First-principles data

## Zn(C2H5)(hfac)* → Zn(C2H5)* + hfac* on the Ir(111) surface, hfac: hexafluoroacetylacetonate
optB88-vdW//rev-vdW-DF2 results
remark: the same calculation in rev-vdW-DF2 missed its lab check
activation energy from the adsorbed reactant: 0.36 eV
energy of the activated complex relative to the reactant in the gas phase: -2.24 eV

## the reaction RuO(dmpd)* → RuO* + dmpd* on Ru(10-15), dmpd: 2,4-dimethylpentadienyl
rev-vdW-DF2 results
remark: this method missed its lab check
activation energy from the adsorbed reactant: 0.24 eV

## CH2N_ads → CH2_ads + N_ads on silicon-terminated tetragonal MoSi2(112)
RPBE//rev-vdW-DF2 results
remark: the surface itself rearranges
activation energy from the adsorbed reactant: 0.89 eV

## reaction Mo(CH3NCH2)(N(CH3)2)3* → Mo(N(CH3)2)3* + CH3NCH2* on Mo(111)
rev-vdW-DF2 results
remark: this method missed its lab check
activation energy from the adsorbed reactant: 0.05 eV

## the reaction SiHBr* → SiBr* + H* on Si/Ti-terminated C54-TiSi2(131) (axes a < b < c)
r2SCAN+rVV10//rev-vdW-DF2 results
remark: the same calculation in rev-vdW-DF2 missed its lab check; further bonds break past the saddle; the top lies below the separated reactants or products
activation energy from the adsorbed reactant: 0.45 eV

## reaction hfac* → CF3CCHC(CF3)O* + O* on Al-terminated θ-CuAl2(001), hfac: hexafluoroacetylacetonate
rev-vdW-DF2 results
remark: this method missed its lab check; the surface itself rearranges
activation energy from the adsorbed reactant: 0.22 eV

## the reaction Ta(NH3)Cp(CO)2* → Ta(NH3)Cp(CO)* + CO* on N-terminated ε-TaN(10-11)
optB88-vdW//rev-vdW-DF2 results
remark: the same calculation in rev-vdW-DF2 missed its lab check; a bond is so stretched that an adsorbate may be little more than its pieces; a pose with a barely broken bond is lower; the barrier may be far too high, as the path may not begin at the reactant's lowest pose; an earlier saddle may be higher
activation energy from the adsorbed reactant: 0.29 eV

## dissociation step *CNH → *NH + *C on the Al-terminated (100) facet of RuAl
r2SCAN+rVV10//rev-vdW-DF2 results
remark: the same calculation in rev-vdW-DF2 missed its lab check
activation energy from the adsorbed reactant: 1.24 eV

## CHNH* → HCN* + H* on Co/Si-terminated CoSi2(110)
rev-vdW-DF2 results
remark: this method missed its lab check
activation energy from the adsorbed reactant: 1.32 eV

## the reaction MoNI3* → MoNI2* + I* on Mo/N-terminated β-Mo2N(001)
optB88-vdW//rev-vdW-DF2 results
remark: the same calculation in rev-vdW-DF2 missed its lab check; the program warned about an electronic state
activation energy from the adsorbed reactant: 0.04 eV

## bond scission of adsorbed CHNH that gives CNH* and H* on rhodium (111)
r2SCAN+rVV10//rev-vdW-DF2 results
remark: the same calculation in rev-vdW-DF2 missed its lab check; the slab's lower magnetic state isn't used
activation energy from the adsorbed reactant: 0.77 eV

## reaction C2* → 2 C* on Si-terminated PtSi(011) (axes b < a < c)
optB88-vdW//rev-vdW-DF2 results
remark: the same calculation in rev-vdW-DF2 missed its lab check; the surface itself rearranges
activation energy from the adsorbed reactant: 2.56 eV

## Al(C2H5)I* ⟶ Al(C2H5)* + I* at the Al-terminated (110) facet of γ-phase TiAl
optB88-vdW//rev-vdW-DF2 results
remark: the same calculation in rev-vdW-DF2 missed its lab check; the top lies below the separated reactants or products
activation energy from the adsorbed reactant: 0.03 eV

## dissociation of adsorbed Al(CH3)2F into Al(CH3)2* and F* on Al-terminated Al3Ti(110)
rev-vdW-DF2 results
remark: this method missed its lab check; further bonds break past the saddle
activation energy from the adsorbed reactant: 0.63 eV
energy of the activated complex relative to the reactant in the gas phase: -0.70 eV

## splitting of NH2NH* into co-products NH2* and NH* on the (110) face of tungsten
rev-vdW-DF2 results
remark: this method missed its lab check
activation energy from the adsorbed reactant: 0.39 eV

## reaction Ta((CH3)3CN)* → Ta(CH3C(CH2)(CH3)N)* + H* on Al-terminated Al3Ta(110)
RPBE//rev-vdW-DF2 results
remark: the barrier may be too low, as DFT didn't follow the whole path
activation energy from the adsorbed reactant: 1.13 eV